Calculated properties

- reaction Rh(EtCp)(cod)* → Rh(cyclo[C(CHCH3)CHCHCHCH])(cod)* + H* on Rh(211) precovered with 7.9 NH per nm², 1.78 nm² cell, cod: 1,5-cyclooctadiene: rev-vdW-DF2 (remark: this method missed its lab check on clean surfaces' barriers; any barrier to entering the layer is left out) E_TS − E(gas-phase reactant) -0.21 eV
- monoclinic hafnium(IV) oxide (P2₁/c), complex of substitutional La on the Hf site and substitutional S on the O site, charge 0, spin 1/2, on the O site with 3 Hf at a mean 2.08 Å, about C1 symmetry, nucleus: Hf with 7 O at 2.05 to 2.26 Å and 1 S at 2.74 Å, 2.74 Å from the atom with the most spin: HSE06 (remark: this charge is never the stable one; the isotropic part lacks core polarization) Hf-177 isotropic HFCC -11.0 MHz, ¹⁷⁷Hf dipolar HFC A_dip (A∥ = A_iso + 2A_dip) 0.32 MHz
- bare (110)-oriented tungsten surface, surface W atom (bonded to 10 W, and to C and Zn of the adsorbate; 0.2 Å above the adsorbate-free surface's top heavy atom) beside intact adsorbed ZnEt2, coverage 0.88 per nm²: r2SCAN ΔSCF on r2SCAN+rVV10 geometries (remark: its lab check passed, but had no case like this; at best metastable, as a reacted form is lower) BE(W 4f7/2) relative to the Fermi edge with single-line experimental calibration 31.20 eV, binding energy offset of the tungsten 4f7/2 photoemission peak from the substrate's own peak -0.19 eV, W 4f7/2 XPS shift due to initial-state effects, measured from the substrate's own peak -0.09 eV, ΔBE_final(W 4f7/2) vs. substrate peak -0.10 eV
- non-crystalline Ga-Zn oxide of metal composition Ga:Zn = 2:1, Zn atom (bonded to 4 O; 3.78 Å from the defect) at an O vacancy holding one H (charge +1; as H on metal; the missing O was bonded to 3 Ga; nearest metals Ga at 1.6 Å, Ga at 2.7 Å, Ga at 3.2 Å, Ga at 3.4 Å and Zn at 3.4 Å): HSE06 on r2SCAN geometries (remark: such values missed their lab check; a learned potential made the glass) ⁶⁷Zn quadrupolar coupling constant C_Q 25.0 MHz